DFT results

At the PBEsol level, Pb₂Sn₂SeTe₃ [R-3m, No. 166] shows an E_form of -0.4 eV atom⁻¹.